{"compound": "TiTaCo2", "space_group": "P4/mmm", "system": "(110) surface, 6.0 Å film", "method": "DFT (LDA)", "remark": "doubtful: it includes the strain energy of another functional's geometry", "specific surface energy [J m-2]": 2.84}
{"compound": "Nb₂Ti₂CN₃(010) slab", "space_group": "C2/m, no. 12", "system": "6.1 Å film", "method": "PET-OMat-S (machine-learned potential)", "specific surface energy [J m-2]": 2.47}